[DFT (r2SCAN)] Cs2RbFeF6 in Fm-3m, (110) surface, 13.0 Å film: magnetization M = 0.50 μ_B/atom
[r2SCAN+D3(BJ)-ATM] CuTa2O6 in #2 (remark: not the ground state): average volume per atom = 12.3 A^3/atom